DFT results

[hybrid DFT (HSE06)] CdMg₂S₂Se (R3m, No. 160), at 4 GPa (remark: without LO-TO splitting): highest-frequency Γ mode without LO–TO splitting = 371 cm⁻¹
[HSEsol] Ba₃Cd₃SbAs₂H₃ (R3, No. 146): calculated band-gap energy = 1.73 eV
[DFT (r2SCAN)] PbN₃Cl (P2₁/m, No. 11) (remark: doubtful): electron effective mass = 0.71 m_e
[DFT (PBEsol)] intermetallic Ag₂Ni₃Sn₂ (R3̄m, No. 166) (remark: without LO-TO splitting): highest-frequency Γ mode without LO–TO splitting = 245 cm⁻¹
[DFT (r2SCAN)] cadmium tin sulfide (CdSnS₂) (C2/m, No. 12), -1.2% biaxial strain in the (001) plane: maximum first-shell bond length around tin = 2.925 Å, strain along the (001) plane normal = 1.089 %
[DFT (PBEsol)] Al4P3Sb (P3m1): lowest zone-center optical phonon frequency (negative if imaginary) = 49.01 cm⁻¹
[r2SCAN+D3(BJ)-ATM] ScAsS₃ (R3c, No. 161): calculated lowest direct band-gap energy E_dir = 1.916 eV
[rVV10] ordered In₀.₂₅Ga₀.₇₅Te₀.₅S₀.₅ (P3m1, No. 156), +3.38% shear strain between [1-100] and [11-20]: lowest zone-center optical phonon frequency (negative if imaginary) = 18.82 cm⁻¹